{"compound": "solid Rh(C6H4F3)(PMe3)(C2H4) (C6H4F3 has SMILES FC(F)(F)[c-]1cccc1)", "system": "Pbca molecular crystal, 8 f.u. per primitive cell", "method": "rev-vdW-DF2", "mean r(Rh–C) [Å]": 2.229, "mean r(Rh–P) [Å]": 2.225, "shortest intermolecular F···H distance [Å]": 2.44, "shortest intermolecular C···H distance [Å]": 2.78, "shortest intermolecular F···C distance [Å]": 3.08, "shortest intermolecular Rh···C distance [Å]": 3.96}
{"compound": "solid Rh(nbd)(C5H5)", "system": "molecular lattice, sp. gr. C2/c, primitive-cell Z = 8, hypothetical packing borrowed from the Co congener, ordered version of a disordered structure", "method": "rev-vdW-DF2", "mean r(Rh–C) [Å]": 2.199, "shortest intermolecular C···H distance [Å]": 2.64, "min. intermol. H-H dist. [Å]": 2.15, "min. intermol. C-C dist. [Å]": 3.52, "shortest intermolecular Rh···C distance [Å]": 4.03}